Relaxed structures from a DFT study of interstitial O near the interface of orthorhombic Hf0.5Zr0.5O2(100) on amorphous SiO2

They can include metastable forms and reference structures, such as a clean host or a free molecule. Learned potentials proposed many of the starting structures, and made any amorphous part.

A periodic cell (Hf25O175Si37Zr25, charge -2), relaxed in r2SCAN:
262
Lattice="11.3069 0 0 0.0483 11.343 0 0 0 25.8547" pbc="T T T"
O 7.224 9.095 -0.001
O 10.966 10.536 0.023
O 5.085 10.062 0.078
O 6.681 1.013 0.207
O 0.52 1.567 0.161
O 2.959 6.095 0.225
O 5.805 7.233 0.225
O 2.292 10.908 0.277
O 9.221 1.916 0.355
O 4.758 4.008 0.478
O 0.191 6.656 0.46
Zr 2.323 1.797 0.825
Hf 1.029 4.881 0.92
Zr 9.042 4.106 1.006
Zr 11.228 8.647 1.001
Hf 7.872 7.462 1.059
Zr 4.719 5.752 1.338
Zr 6.818 10.624 1.321
Hf 10.539 0.69 1.4
Hf 5.844 2.692 1.428
Hf 3.491 9.596 1.377
O 4.197 1.472 1.825
O 8.77 10.781 1.8
O 10.877 3.723 1.887
O 6.683 5.913 1.931
O 1.829 8.456 1.866
O 2.004 3.434 2.415
O 7.658 3.242 2.486
O 4.208 7.919 2.538
O 9.805 7.898 2.478
O 0.97 1.072 2.591
O 5.27 10.158 2.556
O 11.053 10.202 2.632
O 8.938 5.461 2.654
O 3.268 5.599 2.724
O 6.453 1.036 2.815
O 7.353 8.684 2.771
O 0.729 6.105 3.003
O 5.255 3.936 3.071
O 2.959 10.677 3.073
O 9.807 1.632 3.183
Zr 2.386 7.319 3.528
Zr 0.26 2.859 3.631
Zr 9.267 9.653 3.576
Zr 4.619 0.558 3.693
Zr 7.097 5.048 3.699
Hf 10.259 6.333 3.931
Hf 7.977 1.763 4.028
Hf 3.396 4.072 4.027
Hf 5.619 8.58 3.967
Hf 1.166 10.892 4.02
O 3.436 1.983 4.506
O 5.808 6.518 4.461
O 1.219 8.762 4.51
O 8.051 11.031 4.526
O 10.335 4.218 4.583
O 9.534 8.088 5.034
O 0.473 1.294 5.119
O 7.3 3.496 5.122
O 5.027 10.325 5.09
O 2.725 5.815 5.153
O 8.456 5.813 5.24
O 3.916 8.078 5.223
O 10.687 10.377 5.245
O 1.658 3.556 5.264
O 6.129 1.265 5.367
O 4.673 4.242 5.743
O 0.12 6.506 5.748
O 6.937 8.776 5.654
O 2.436 11.07 5.746
O 9.136 1.975 5.823
Zr 4.556 6.337 6.247
Zr 0.058 8.601 6.231
Zr 2.285 1.802 6.311
Zr 9.127 4.066 6.295
Zr 6.85 10.858 6.273
Hf 10.367 0.611 6.622
Hf 1.339 5.149 6.645
Hf 8.124 7.41 6.57
Hf 3.633 9.668 6.608
Hf 5.861 2.869 6.678
O 6.418 6.217 7.114
O 1.913 8.526 7.131
O 4.125 1.731 7.218
O 10.948 3.954 7.211
O 8.67 10.814 7.187
O 0.819 1.116 7.662
O 3.137 5.647 7.715
O 9.871 7.954 7.651
O 5.395 10.225 7.687
O 7.62 3.43 7.767
O 11.037 10.201 7.829
O 8.78 5.684 7.851
O 4.276 7.973 7.857
O 6.524 1.154 8.003
O 1.987 3.383 7.965
O 7.499 8.556 8.33
O 5.234 3.949 8.448
O 0.745 6.263 8.368
O 3.054 10.797 8.396
O 9.762 1.737 8.469
Zr 6.936 5.229 8.904
Zr 2.497 7.431 8.867
Zr 9.208 9.737 8.879
Zr 4.735 0.636 8.969
Zr 0.169 2.885 8.972
Hf 1.202 10.838 9.15
Hf 10.2 6.435 9.176
Hf 3.413 4.056 9.34
Hf 5.69 8.715 9.284
Hf 7.921 1.94 9.357
O 5.682 6.616 9.696
O 1.209 8.776 9.662
O 10.302 4.37 9.844
O 3.514 1.971 10.004
O 8.268 11.281 9.984
O 0.605 1.211 10.167
O 9.605 8.164 10.247
O 2.719 5.833 10.278
O 5.141 10.464 10.29
O 7.288 3.72 10.449
O 8.4 5.997 10.407
O 10.702 10.387 10.367
O 3.884 8.213 10.556
O 6.178 1.47 10.652
O 1.588 3.555 10.653
O 11.306 6.564 11.035
O 7.019 8.96 10.95
O 4.647 4.305 11.072
O 2.265 10.853 11.142
O 9.156 2.225 11.172
Zr 0.147 8.682 11.448
Zr 2.178 1.573 11.531
Zr 9.043 4.3 11.501
Zr 4.459 6.412 11.454
Hf 10.013 0.44 11.667
Zr 6.761 10.979 11.684
Hf 8.246 7.582 11.833
Hf 1.231 5.284 11.86
Hf 5.915 3.068 12.114
O 6.396 6.39 12.171
O 1.84 8.256 12.312
Hf 3.377 9.526 12.286
O 10.863 4.018 12.544
O 8.489 11.124 12.605
O 0.264 1.506 12.664
O 3.002 5.834 12.852
O 9.893 8.222 12.897
O 11.003 10.364 12.946
O 3.489 1.034 12.984
O 8.793 5.842 12.999
O 5.176 10.411 13.106
O 6.107 1.294 13.161
O 4.628 7.762 13.199
O 1.898 3.309 13.29
O 7.46 3.834 13.259
Si 0.283 2.905 13.444
O 7.301 8.318 13.541
O 4.551 3.463 13.603
Si 6.121 7.264 13.578
Si 4.808 0.529 13.789
O 0.79 5.886 13.795
Si 10.348 9.326 14.015
Si 7.833 5.184 14.151
O 2.727 9.899 14.166
Si 2.27 6.158 14.333
Si 3.172 3.551 14.392
O 6.516 6.057 14.639
O 0.315 8.77 14.831
O 11.064 2.747 14.919
O 9.22 9.659 15.133
O 2.888 4.923 15.194
O 2.537 7.477 15.204
Si 1.892 8.97 15.168
O 4.774 0.694 15.42
O 2.874 2.389 15.49
O 8.745 5.011 15.476
O 0.399 0.341 15.977
Si 11.104 1.812 16.234
Si 4.124 1.865 16.363
O 9.577 7.395 16.412
O 5.093 3.18 16.525
Si 9.25 8.978 16.618
O 9.558 1.593 16.659
Si 9.462 5.809 16.698
O 1.817 9.588 16.69
O 10.852 5.053 17.061
Si 0.582 10.532 17.139
O 7.542 3.12 17.307
O 0.581 2.675 17.358
O 7.826 9.146 17.43
O 10.483 9.722 17.388
Si 6.074 3.612 17.737
O 3.695 1.44 17.87
Si 8.728 2.218 17.893
O 6.124 5.191 18.13
O 8.662 5.639 18.071
Si 11.122 3.867 18.152
O 0.844 0.031 18.487
O 8.069 1.017 18.735
O 9.761 3.16 18.726
Si 7.107 8.93 18.901
O 5.61 2.765 19.03
Si 7.376 5.833 18.984
O 5.493 9.079 19.171
Si 4.285 1.888 19.331
O 7.338 7.397 19.327
O 0.685 4.399 19.376
O 1.282 6.966 19.705
O 7.825 9.986 19.893
Si 8.457 0.101 20.009
Si 0.339 11.02 19.967
O 4.702 0.563 20.122
O 0.569 9.443 20.078
O 10.086 11.311 20.064
O 3.352 2.733 20.358
O 7.565 5.015 20.353
Si 1.244 5.499 20.398
O 3.098 8.79 20.395
Si 1.56 8.303 20.587
Si 4.707 8.822 20.601
O 2.76 5.182 20.823
O 1.009 0.548 21.093
O 5.18 4.417 21.2
O 7.992 0.862 21.328
O 5.177 7.453 21.322
Si 3.656 3.981 21.391
Si 4.674 0.197 21.708
Si 6.696 4.649 21.668
O 5.098 9.981 21.665
O 0.368 5.558 21.752
O 1.086 8.025 22.108
O 7.287 3.276 22.256
O 3.238 0.401 22.359
O 5.717 1.128 22.52
Si 7.236 1.681 22.468
Si 1.671 0.72 22.556
O 6.711 5.882 22.716
Si 0.57 6.699 22.913
Si 5.551 7.021 22.857
O 3.424 3.704 22.96
O 1.415 2.216 23.094
O 4.283 6.366 23.615
O 1.111 11.001 23.595
O 10.492 6.699 23.72
O 6.012 8.333 23.681
O 8.031 1.41 23.843
O 1.793 6.383 23.894
Si 2.543 2.908 24.075
Si 3.123 6.88 24.672
O 3.321 1.767 24.892
O 3.757 8.335 25.131
O 1.125 8.792 25.114
Si 1.11 10.389 25.078
Si 5.567 8.63 25.233
Si 10.148 6.368 25.296
Si 7.854 1.892 25.357
O 1.93 3.719 25.365
O 10.618 4.695 25.501
O 7.32 3.381 25.705
O 8.588 5.836 25.793
O 9.581 7.942 25.76

A periodic cell (Hf25O175Si37Zr25, charge -2), relaxed in r2SCAN:
262
Lattice="11.3069 0 0 0.0483 11.343 0 0 0 25.8547" pbc="T T T"
O 7.467 9.131 0.071
O 10.68 10.543 0.073
O 6.707 1.022 0.237
O 2.94 5.946 0.167
O 5.893 7.289 0.211
O 9.262 1.927 0.295
O 0.285 6.683 0.375
O 2.368 10.964 0.354
O 4.823 4.06 0.485
Zr 2.363 1.776 0.849
Hf 1.076 4.912 0.947
Zr 11.284 8.689 0.921
Zr 9.071 4.087 0.983
Hf 8.037 7.409 1.183
Hf 3.494 9.493 1.172
Zr 4.736 5.823 1.307
Hf 10.476 0.697 1.427
Hf 5.862 2.716 1.431
Zr 6.834 10.654 1.379
O 4.191 1.507 1.79
O 10.923 3.601 1.81
O 1.848 8.426 1.87
O 8.746 10.896 1.926
O 6.687 5.938 1.951
O 2.027 3.421 2.44
O 0.946 1.096 2.509
O 7.676 3.237 2.478
O 4.235 7.877 2.522
O 9.771 7.908 2.476
O 5.234 10.135 2.482
O 8.957 5.488 2.602
O 11.055 10.207 2.629
O 3.273 5.59 2.684
O 6.418 1.023 2.831
O 7.361 8.728 2.799
O 0.72 6.072 2.965
O 5.276 3.926 3.091
O 2.957 10.673 3.063
O 9.803 1.649 3.215
Zr 2.41 7.326 3.51
Zr 0.263 2.857 3.634
Zr 9.285 9.665 3.607
Zr 4.557 0.514 3.664
Zr 7.093 5.042 3.701
Hf 10.274 6.332 3.931
Hf 5.614 8.58 3.941
Hf 7.961 1.751 4.041
Hf 3.408 4.072 4.013
Hf 1.192 10.878 3.976
O 3.445 1.982 4.493
O 5.812 6.514 4.463
O 1.216 8.756 4.496
O 10.333 4.232 4.55
O 8.069 11.037 4.563
O 9.546 8.084 5.039
O 0.497 1.28 5.078
O 7.306 3.493 5.121
O 2.736 5.809 5.132
O 5.042 10.319 5.064
O 8.46 5.815 5.223
O 3.912 8.079 5.208
O 10.694 10.373 5.247
O 1.665 3.553 5.264
O 6.148 1.261 5.391
O 4.679 4.242 5.747
O 0.136 6.504 5.731
O 6.935 8.77 5.651
O 2.451 11.067 5.733
O 9.154 1.989 5.821
Zr 4.562 6.337 6.24
Zr 0.066 8.601 6.229
Zr 2.293 1.797 6.3
Zr 9.129 4.069 6.292
Zr 6.853 10.852 6.28
Hf 10.372 0.61 6.609
Hf 1.351 5.146 6.637
Hf 8.123 7.412 6.567
Hf 3.637 9.667 6.597
Hf 5.862 2.865 6.678
O 6.422 6.216 7.111
O 1.92 8.53 7.125
O 4.127 1.732 7.216
O 10.953 3.959 7.195
O 8.676 10.828 7.197
O 0.817 1.12 7.638
O 9.874 7.956 7.647
O 3.14 5.65 7.707
O 5.389 10.226 7.68
O 7.625 3.43 7.762
O 8.783 5.686 7.843
O 11.043 10.201 7.825
O 4.28 7.972 7.85
O 6.524 1.153 8.022
O 1.99 3.385 7.962
O 7.501 8.567 8.324
O 0.747 6.267 8.357
O 3.054 10.801 8.389
O 9.766 1.741 8.468
O 5.237 3.949 8.452
Zr 6.937 5.228 8.902
Zr 2.502 7.433 8.863
Zr 9.215 9.742 8.878
Zr 4.733 0.637 8.97
Zr 0.17 2.888 8.964
Hf 1.206 10.838 9.144
Hf 10.203 6.437 9.17
Hf 3.415 4.055 9.34
Hf 5.692 8.717 9.282
Hf 7.925 1.941 9.361
O 5.685 6.619 9.694
O 1.213 8.777 9.66
O 10.3 4.372 9.833
O 3.522 1.976 10.006
O 8.285 11.286 10
O 0.621 1.215 10.148
O 9.605 8.166 10.243
O 2.722 5.836 10.273
O 5.147 10.467 10.286
O 7.289 3.721 10.447
O 8.401 5.999 10.403
O 10.709 10.391 10.365
O 3.885 8.216 10.557
O 6.184 1.469 10.669
O 1.591 3.559 10.651
O 7.02 8.964 10.948
O 11.309 6.567 11.027
O 4.646 4.307 11.076
O 2.27 10.853 11.144
O 9.16 2.232 11.173
Zr 0.143 8.685 11.445
Zr 2.179 1.573 11.527
Zr 9.043 4.304 11.497
Zr 4.46 6.415 11.453
Hf 9.998 0.438 11.664
Zr 6.752 10.98 11.696
Hf 8.243 7.583 11.829
Hf 1.234 5.291 11.856
Hf 5.912 3.068 12.121
O 6.394 6.395 12.17
O 1.833 8.257 12.316
Hf 3.369 9.524 12.299
O 10.867 4.027 12.528
O 0.264 1.51 12.646
O 8.48 11.135 12.617
O 3 5.846 12.853
O 9.89 8.22 12.891
O 10.991 10.366 12.945
O 3.479 1.042 12.993
O 8.791 5.842 13.002
O 5.164 10.417 13.115
O 6.095 1.298 13.179
O 4.626 7.767 13.201
O 1.898 3.315 13.288
O 7.458 3.836 13.258
Si 0.283 2.91 13.425
O 7.298 8.324 13.535
O 4.55 3.471 13.612
Si 6.12 7.269 13.577
Si 4.794 0.535 13.804
O 0.787 5.893 13.79
Si 10.333 9.326 14.012
Si 7.83 5.184 14.153
O 2.711 9.902 14.177
Si 2.264 6.169 14.335
Si 3.169 3.559 14.395
O 6.515 6.063 14.639
O 0.296 8.774 14.836
O 11.048 2.757 14.893
O 9.195 9.647 15.123
O 2.884 4.935 15.194
O 2.518 7.488 15.215
Si 1.871 8.981 15.183
O 4.748 0.692 15.438
O 2.87 2.405 15.499
O 8.731 5 15.484
O 0.367 0.344 15.945
Si 11.097 1.825 16.209
Si 4.104 1.866 16.386
O 9.54 7.388 16.426
O 9.553 1.623 16.642
O 5.097 3.159 16.563
Si 9.215 8.974 16.611
Si 9.442 5.801 16.709
O 1.778 9.61 16.702
O 10.844 5.065 17.066
Si 0.53 10.552 17.128
O 0.592 2.692 17.317
O 7.539 3.092 17.378
O 7.79 9.147 17.419
O 10.44 9.729 17.379
Si 6.066 3.574 17.79
O 3.65 1.456 17.894
Si 8.758 2.206 17.916
Si 11.145 3.869 18.139
O 8.646 5.605 18.082
O 6.107 5.153 18.183
O 0.727 0.102 18.459
O 8.16 0.969 18.746
O 9.799 3.15 18.737
Si 7.098 8.918 18.9
Si 7.368 5.813 19.007
O 5.592 2.715 19.074
O 5.491 9.075 19.195
O 0.736 4.395 19.346
O 7.331 7.383 19.31
Si 4.239 1.874 19.368
O 1.315 6.963 19.684
O 7.838 9.952 19.895
Si 8.474 0.06 20.042
O 0.664 9.467 19.982
Si 0.345 11.033 19.966
O 4.602 0.524 20.143
O 10.092 11.238 20.212
O 3.344 2.735 20.42
O 7.567 5.032 20.396
Si 1.269 5.498 20.38
O 3.13 8.748 20.457
Si 1.575 8.303 20.568
Si 4.736 8.817 20.64
O 2.775 5.193 20.846
O 1.06 0.572 21.053
O 5.182 4.413 21.237
O 7.927 0.839 21.318
Si 3.655 3.991 21.44
O 5.243 7.46 21.363
Si 4.629 0.182 21.737
Si 6.697 4.645 21.705
O 0.368 5.555 21.718
O 5.124 9.982 21.698
O 0.999 8.049 22.057
O 7.293 3.265 22.271
O 3.206 0.334 22.424
O 5.664 1.16 22.51
Si 7.197 1.67 22.464
Si 1.641 0.719 22.558
O 6.707 5.854 22.781
Si 0.541 6.71 22.869
Si 5.589 7.036 22.901
O 3.421 3.767 23.025
O 1.455 2.241 23.066
O 0.982 11.077 23.59
O 4.291 6.473 23.666
O 10.472 6.672 23.689
O 6.15 8.347 23.683
O 7.992 1.373 23.835
O 1.77 6.45 23.858
Si 2.551 2.895 24.098
Si 3.076 6.888 24.701
O 3.366 1.777 24.906
O 1.064 9.135 25.191
Si 0.924 10.811 25.209
Si 7.862 1.885 25.341
Si 10.189 6.35 25.279
O 3.524 8.305 25.313
Si 5.998 8.684 25.256
O 1.856 3.592 25.431
O 10.658 4.703 25.519
O 7.344 3.379 25.693
O 0.604 1.153 25.776
O 8.614 5.814 25.789
O 9.627 7.889 25.765
O 5.228 10.001 25.825

A periodic cell (Hf25O175Si37Zr25, charge +2), relaxed in HSE06:
262
Lattice="11.3069 0 0 0.0483 11.343 0 0 0 25.8547" pbc="T T T"
O 2.795 6.027 0.041
O 10.925 5.426 0.085
O 9.823 7.852 0.083
O 6.752 1.109 0.206
O 7.206 8.817 0.236
O 11.185 10.292 0.171
O 9.324 1.972 0.317
O 4.733 7.788 0.288
O 4.88 4.243 0.425
O 2.451 10.97 0.422
Zr 2.416 1.815 0.965
Zr 9.125 4.16 1.038
Hf 1.314 4.957 1.201
Zr 4.6 5.957 1.278
Zr 0.054 8.607 1.326
Zr 6.861 10.735 1.283
Hf 10.472 0.633 1.438
Hf 5.899 2.86 1.354
Hf 8.183 7.418 1.417
Hf 3.644 9.556 1.38
O 8.789 10.776 1.739
O 4.251 1.673 1.824
O 10.946 3.69 1.811
O 6.544 6.273 1.859
O 1.947 8.57 1.94
O 7.693 3.405 2.425
O 0.929 1.093 2.486
O 1.997 3.405 2.503
O 3.037 5.605 2.522
O 8.864 5.665 2.549
O 5.363 10.159 2.482
O 9.836 7.985 2.581
O 0.615 6.386 2.714
O 11.024 10.245 2.729
O 6.492 1.097 2.751
O 4.182 7.939 2.763
O 7.472 8.713 2.948
O 5.266 4.135 3.001
O 3.064 10.791 3.047
O 9.781 1.661 3.118
Zr 4.674 0.61 3.703
Zr 0.211 2.847 3.663
Zr 7.035 5.166 3.679
Zr 2.437 7.406 3.695
Zr 9.26 9.73 3.759
Hf 7.957 1.854 4.045
Hf 3.436 4.106 4.032
Hf 10.276 6.375 4.022
Hf 5.688 8.632 4.047
Hf 1.254 10.932 4.025
O 3.532 2.056 4.488
O 10.365 4.321 4.48
O 5.85 6.581 4.5
O 1.28 8.855 4.511
O 8.092 11.149 4.537
O 0.509 1.315 5.047
O 7.298 3.609 5.049
O 2.785 5.842 5.054
O 9.583 8.135 5.073
O 5.073 10.391 5.066
O 1.684 3.583 5.241
O 8.491 5.872 5.203
O 6.181 1.339 5.335
O 3.951 8.115 5.305
O 10.736 10.413 5.287
O 0.258 6.586 5.621
O 9.191 2.08 5.749
O 4.69 4.303 5.709
O 6.999 8.873 5.68
O 2.498 11.145 5.71
Zr 2.308 1.845 6.327
Zr 9.099 4.126 6.321
Zr 4.577 6.377 6.327
Zr 0.076 8.675 6.309
Zr 6.855 10.941 6.335
Hf 8.123 7.46 6.632
Hf 10.356 0.67 6.651
Hf 5.843 2.926 6.696
Hf 1.351 5.166 6.662
Hf 3.649 9.728 6.655
O 6.43 6.277 7.115
O 1.917 8.626 7.143
O 4.132 1.791 7.208
O 10.938 4.034 7.155
O 8.678 10.877 7.188
O 0.826 1.168 7.596
O 9.905 7.982 7.642
O 7.623 3.475 7.71
O 3.123 5.711 7.659
O 5.416 10.269 7.676
O 8.772 5.726 7.841
O 11.024 10.255 7.842
O 1.978 3.438 7.945
O 4.264 8.018 7.882
O 6.521 1.2 7.977
O 0.742 6.318 8.306
O 7.523 8.6 8.325
O 9.773 1.802 8.414
O 5.232 4.01 8.414
O 3.071 10.871 8.378
Zr 6.94 5.251 8.942
Zr 2.498 7.461 8.902
Zr 9.221 9.764 8.918
Zr 4.754 0.671 8.997
Zr 0.182 2.912 8.974
Hf 10.213 6.443 9.205
Hf 1.225 10.84 9.174
Hf 5.701 8.73 9.318
Hf 7.937 1.952 9.374
Hf 3.421 4.048 9.39
O 5.704 6.639 9.684
O 1.203 8.788 9.656
O 10.32 4.382 9.829
O 3.544 1.996 10.018
O 8.308 11.306 9.976
O 0.653 1.247 10.092
O 2.726 5.849 10.245
O 9.603 8.181 10.236
O 5.158 10.496 10.261
O 7.306 3.729 10.4
O 8.416 5.995 10.405
O 10.718 10.405 10.379
O 3.892 8.225 10.544
O 6.197 1.475 10.63
O 1.612 3.562 10.643
O 7.031 8.99 10.937
O 4.669 4.339 11.047
O 11.32 6.576 11.013
O 9.161 2.233 11.14
O 2.248 10.86 11.123
Zr 2.167 1.558 11.542
Zr 9.031 4.299 11.511
Zr 4.44 6.435 11.461
Zr 0.126 8.69 11.471
Hf 9.967 0.423 11.689
Zr 6.724 10.983 11.709
Hf 1.214 5.279 11.878
Hf 8.227 7.583 11.853
Hf 5.884 3.062 12.129
O 6.37 6.422 12.148
O 1.821 8.256 12.281
Hf 3.339 9.534 12.355
O 10.851 3.999 12.526
O 0.265 1.492 12.577
O 8.435 11.149 12.608
O 2.996 5.821 12.835
O 9.886 8.2 12.888
O 3.445 0.95 12.98
O 8.761 5.825 12.99
O 10.944 10.343 12.96
O 6.054 1.282 13.136
O 5.175 10.398 13.102
O 7.432 3.838 13.212
O 4.602 7.771 13.18
O 1.86 3.26 13.307
Si 0.246 2.859 13.422
O 7.278 8.319 13.526
O 4.488 3.404 13.556
Si 6.094 7.274 13.573
Si 4.779 0.505 13.806
O 0.797 5.851 13.786
Si 10.327 9.286 14.045
Si 7.791 5.176 14.146
O 2.697 9.859 14.205
Si 2.275 6.118 14.338
Si 3.143 3.492 14.409
O 6.469 6.049 14.604
O 10.929 2.58 14.831
O 0.307 8.714 14.812
O 2.888 4.879 15.181
O 2.536 7.436 15.2
Si 1.867 8.916 15.206
O 9.198 9.594 15.154
O 4.752 0.652 15.425
O 2.864 2.333 15.5
O 8.664 4.968 15.476
O 0.311 0.214 15.989
Si 10.999 1.683 16.178
Si 4.101 1.806 16.396
O 9.514 7.327 16.411
O 5.068 3.114 16.543
O 9.467 1.497 16.639
Si 9.2 8.905 16.642
Si 9.406 5.746 16.703
O 1.772 9.51 16.724
O 10.798 4.975 16.998
O 0.526 2.574 17.229
Si 0.526 10.438 17.177
O 7.499 3.039 17.365
O 7.776 9.082 17.445
O 10.439 9.619 17.423
Si 6.035 3.556 17.761
O 3.681 1.373 17.904
Si 8.7 2.136 17.905
Si 11.107 3.764 18.043
O 6.093 5.14 18.115
O 8.641 5.567 18.094
O 0.846 11.264 18.534
O 9.772 3.077 18.686
O 8.088 0.943 18.786
Si 7.068 8.86 18.917
Si 7.336 5.77 18.979
O 5.541 2.754 19.073
O 0.779 4.261 19.199
O 5.456 9.01 19.226
O 7.295 7.327 19.334
Si 4.254 1.831 19.37
O 1.294 6.842 19.642
O 7.789 9.905 19.914
Si 0.318 10.889 20.014
Si 8.502 11.342 20.035
O 0.57 9.318 20.145
O 10.072 11.169 20.145
O 4.711 0.527 20.183
Si 1.167 5.358 20.276
O 3.302 2.642 20.419
O 7.469 4.949 20.358
O 3.077 8.635 20.473
Si 1.543 8.142 20.579
Si 4.681 8.746 20.646
O 2.59 5.053 20.959
O 0.986 0.397 21.174
O 5.071 4.371 21.292
O 7.997 0.75 21.368
O 5.189 7.401 21.399
Si 3.561 3.88 21.456
O 0.069 5.393 21.486
Si 6.621 4.553 21.661
O 5.032 9.902 21.73
Si 4.674 0.132 21.755
O 1.017 7.75 22.077
O 7.221 3.18 22.234
O 3.252 0.405 22.425
Si 7.237 1.594 22.465
Si 1.676 0.62 22.595
O 5.747 0.992 22.61
Si 0.379 6.405 22.705
O 6.679 5.752 22.766
Si 5.526 6.879 22.882
O 3.341 3.605 23.05
O 1.356 2.086 23.219
O 4.224 6.204 23.588
O 10.322 6.576 23.584
O 1.552 5.799 23.654
O 1.208 10.896 23.722
O 8.094 1.416 23.84
O 6.025 8.112 23.834
Si 2.473 2.824 24.168
O 2.838 8.162 24.173
Si 2.833 6.489 24.34
O 3.309 1.742 25.015
Si 9.951 6.446 25.134
O 2.124 8.728 25.229
Si 7.939 1.953 25.32
Si 5.765 8.7 25.294
Si 1.123 11.079 25.304
O 0.981 7.944 25.429
O 1.855 3.564 25.562
O 7.439 3.445 25.694
O 8.528 5.83 25.696
O 5.186 10.161 25.723
O 0.581 1.219 25.803
